Computed values

Calculations on a neutral Cd monovacancy (V_Cd) (site 3 of 3) in trigonal Cd₃HgSe₆Zn₂ (P3m1) (36-atom simulation cell, with respect to the elemental phases) with PET-OMat-S (machine-learned potential) yield a formation energy of 2.89 eV.

Calculations on a neutral Mo-on-Ti antisite in TiMoS4 (P-6m2) (24-atom cell, from the pure elements) with DFT (LDA) (remark: doubtful: it includes the strain energy of another functional's geometry) yield a formation energy of 1.32 eV.

Calculations on neutral antisite C on the Si sublattice (C_Si) (3-fold site) in trigonal CGeSi₂ (P3m1) (36-atom simulation cell, with respect to the elemental phases) with rev-vdW-DF2 (remark: doubtful: it includes the strain energy of another functional's geometry) yield a formation energy of 4.69 eV.

With DFT-PBEsol, we obtain for neutral antisite Zr on the Ta sublattice (Zr_Ta) (site 2 of 2) in rhombohedral C₅Ta₄Zr (R3̄m) (40-atom simulation cell, with respect to the elemental phases) a formation energy of -0.46 eV.

With MACE-MPA-0 (machine-learned potential), we obtain for a neutral Zn monovacancy (V_Zn) (site 1 of 2) in orthorhombic CdHg₂Te₅Zn₂ (Imm2) (30-atom simulation cell, with respect to the elemental phases) a formation energy of 1.57 eV.

Calculations on neutral antisite Rh on the Ga sublattice (Rh_Ga) in orthorhombic AsGa₂Rh₅ (Pbam) (32-atom simulation cell, with respect to the elemental phases) with DFT-PBEsol yield a formation energy of 2.67 eV.

Calculations on a neutral Nb vacancy in Li2TaNbO6 (R3) (40-atom cell, from the pure elements) with DFT-PBEsol yield a formation energy of 17.89 eV.

With DFT-PBE, we obtain for a neutral Mg monovacancy (V_Mg) (site 2 of 2) in tetragonal Mg₂N₄SiSn (I4̄) (40-atom simulation cell, with respect to the elemental phases) a formation energy of 5.81 eV.

With DFT-PBEsol, we obtain for a neutral H interstitial in Mn3O4 (I41/amd) (28-atom cell, O-rich) a formation energy of 0.90 eV.

Calculations on neutral antisite Al on the Cu sublattice (Al_Cu) in rhombohedral AlCu (R3̄m) (32-atom host supercell, Al-rich regime) with PBE+D3(BJ) (remark: doubtful: it includes the strain energy of another functional's geometry) yield a formation energy of 0.06 eV.

Calculations on neutral antisite Zn on the In sublattice (Zn_In) in cubic CdIn₄O₈Zn (F4̄3m) (28-atom simulation cell, with respect to the elemental phases) with SevenNet-0 (machine-learned potential) yield a formation energy of 1.71 eV.

With DFT (LDA), we obtain for a neutral Ge monovacancy (V_Ge) (site 8 of 8) in trigonal Ge₂Si (P3m1) (36-atom host supercell, Ge-rich regime) (remark: doubtful: it includes the strain energy of another functional's geometry) a formation energy of 2.84 eV.